When CoPdNi2N (space group P4/mmm) is calculated with r2SCAN (remark: not the ground state), the mean density of states in a window of roughly ±0.4 eV centred on EF is 1.004 states/eV per atom, the spin polarization near EF is -22.73 % and the largest on-site spin moment is 1.913 μ_B. When triclinic TaMo5 intermetallic (space group P-1, triclinic) is calculated with r2SCAN, the mean density of states in a window of roughly ±0.4 eV centred on EF is 0.490 states/eV per atom and the Γ-point frequency of the computational cell's topmost phonon branch is 261.4 cm-1. We ran r2SCAN on δ-AuSn (space group P63/mmc, hexagonal) and found that its mean density of states in a window of roughly ±0.4 eV centred on EF is 0.320 states/eV per atom. We ran r2SCAN on Au3Zn2 (space group C2/m) and found that its mean density of states in a window of roughly ±0.4 eV centred on EF is 0.239 states/eV per atom. We ran MS2 on trigonal GeSi5C5Sn (space group P3m1, trigonal) (at 10 GPa) and found that its mean density of states in a window of roughly ±0.4 eV centred on EF is 0.105 states/eV per atom. We ran BEEF-vdW on tetragonal TaVSi2Sb2 (space group P4mm, tetragonal) and found that its mean density of states in a window of roughly ±0.4 eV centred on EF is 0.304 states/eV per atom. We ran r2SCAN on orthorhombic barium iron oxide (Ba2FeO3) (space group Immm, orthorhombic) and found that its mean density of states in a window of roughly ±0.4 eV centred on EF is 0.116 states/eV per atom, its spin polarization near EF is 27.56 % and its largest on-site spin moment is 3.472 μ_B. When trigonal titanium tantalum aluminum carbide (Ti3Ta3Al2C4) (space group P-3m1, trigonal) is calculated with optB86b-vdW, the mean density of states in a window of roughly ±0.4 eV centred on EF is 0.313 states/eV per atom. We ran HSE06+D3(BJ) on orthorhombic CuC2P3 (space group Cmcm, orthorhombic) (remark: doubtful: it relaxed to a cell whose proportions differ from the given one's by over 8%) and found that its mean density of states in a window of roughly ±0.4 eV centred on EF is 0.232 states/eV per atom. We ran HSE06 on rhombohedral HfTaTi3Ir intermetallic (space group R3m, rhombohedral) and found that its mean density of states in a window of roughly ±0.4 eV centred on EF is 0.741 states/eV per atom and its Γ-point frequency of the computational cell's topmost phonon branch is 407.4 cm-1. We ran LDA on rhombohedral cobalt oxide (CoO) (space group R3m, rhombohedral) and found that its mean density of states in a window of roughly ±0.4 eV centred on EF is 1.050 states/eV per atom and its largest on-site spin moment is 1.764 μ_B. In the lab, CoO (NaCl type) shows an ordered moment of 3.8 μB (for Co, low temperature, type 2 structure, moment 11.5 deg from [001], neutron diffraction). We ran PBEsol on monoclinic zirconium titanium silicide (ZrTi3Si4) (space group Cm, monoclinic) (remark: doubtful: it relaxed to a cell whose proportions differ from the given one's by over 8%) and found that its mean density of states in a window of roughly ±0.4 eV centred on EF is 0.442 states/eV per atom, its G_Hill is 95.54 GPa, its Hill Young's modulus EH is 237.1 GPa, its Γ-point frequency of the computational cell's topmost phonon branch is 469.8 cm-1, its enthalpy of mixing ΔH_mix from the Cmcm end members ZrSi and TiSi is 33.52 meV per atom and its νH is 0.241.